First-principles data

crystal, space group, functional, result
defect chalcopyrite zinc gallium selenide, I4̄, DFT-HSE06, net magnetic moment μ 0.00 μ_B/atom
tetragonal As1 Pd1 Rh1, P4/nmm, DFT-r2SCAN, density ρ 10.12 g cm⁻³; formation energy ΔEcp relative to the most competing phases -32 meV per atom; E_coh 4.63 eV per atom; D(EF) 0.14 per eV per atom
trigonal ordered Mg₀.₅Zn₀.₅O(112̄0), P3m1, DFT-r2SCAN, surface energy per unit area 1.35 J/m^2
orthorhombic Ba1 Hg1 Sn1 Te4, I222, G0W0 with spin-orbit coupling, computed VBM–CBM gap 0.72 eV
Mn2FeRu, P4/mmm, DFT-r2SCAN, bulk modulus B0 141 GPa
rhombohedral C2 Li2 Mg1 O6, R3̄, DFT-r2SCAN, cell volume per atom 9.1 Å3/atom
monoclinic Bi2 Cs3 Cu3 S6, P2₁/c, r2SCANh, computed VBM–CBM gap 1.31 eV
triclinic In1 O6 Sb1 Zr1, P1̄, r2SCAN+rVV10, net magnetic moment μ 0.00 μ_B/atom